## AlNaTe$_2$ [#140]
the study of doping limits (r2SCAN+rVV10, against HSE06's band edges) results
n-type Fermi-level limit below E$_C$: 0.62 eV
E$_F$ − E$_V$ at the p-type doping limit: -0.31 eV
doping limit (lesser of n-type and p-type): -0.31 eV

## CuY$_2$Sb$_4$ [#115]
r²SCAN results
magnetic moment per atom: 0.00 μB/atom

## WTeO$_6$ [#14]
r2SCAN+rVV10 results
ΔE$_f$: -1.65 eV atom⁻¹

## Al$_4$SbAs$_3$ [#215]
HSE06 results
calculated smallest valence-to-conduction band separation at the same k-point: 1.36 eV
calculated band gap including spin-orbit coupling: 1.21 eV

## Zn$_3$MgTe$_4$ [#121]
HSE06+D3 results
ΔE$_f$: -0.63 eV atom⁻¹

## MoSn$_3$Cu$_8$S$_{12}$ [#1]
B3LYP results
ΔE$_f$: -0.45 eV atom⁻¹

## AuKO [#139], v$_{O}^{×}$, O-rich
r²SCAN results
defect formation energy: 2.64 eV

## ScV2O6 [Cm]
r2SCAN+U results
maximum atomic magnetic moment μ$_{max}$: 0.70 μB
magnetization: 0.00 T
energy of the lowest non-ferromagnetic order relative to the ferromagnetic state: -19 meV per magnetic atom